Within r²SCAN, Zn$_2$AuInTe$_4$ (space group Pmn2$_1$) is found to have a shear modulus of 20 GPa and a Young's modulus of 53 GPa.
TcRuSi (space group Pnma) was studied in r²SCAN, where its shear modulus equals 107 GPa and its Young's modulus equals 285 GPa.
Cd$_2$Se$_3$S (space group Pc) was studied in r²SCAN+rVV10, where its shear modulus equals 23 GPa and its Young's modulus equals 62 GPa.
Within r²SCAN+rVV10, Nb(BO$_3$)(TeO$_3$) (space group P3) is found to have a shear modulus of 46 GPa and a Young's modulus of 106 GPa.